We ran PW91 on a sheet of Mg2SiSe6S (+1.5% biaxial strain in its plane) (remark: doubtful: the cells may differ in a second way, such as a distortion that only some of them made, so their differences needn't come from the stated change) and found that its ionization potential is 6.1 eV. When a two-dimensional crystal of CrI2 is calculated with revPBE, the ionization potential is 4.7 eV. When a two-dimensional crystal of Cl4PbSn (in the unit cell of PbSnBr4) is calculated with DFT-PBE, the ionization potential is 6.8 eV. When a two-dimensional crystal of PtS4Sn (ε = +3% along the shortest lattice translation, zero transverse strain) is calculated with DFT-r2SCAN, the ionization potential is 6.6 eV. When a two-dimensional crystal of ordered Zn0.75Cd0.25Br2 is calculated with DFT-r2SCAN, the ionization potential is 7.4 eV. We ran DFT-PBE on a two-dimensional crystal of Sb2Te3 (uniaxial strain of -1.6% parallel to the shortest primitive vector) and found that its ionization potential is 5.0 eV. We ran DFT-PBE on a sheet of BiSbTe3 and found that its ionization potential is 5.2 eV. When a two-dimensional crystal of BN (isotropic in-plane strain of +0.75%) is calculated with DFT-PBEsol, the ionization potential is 5.9 eV.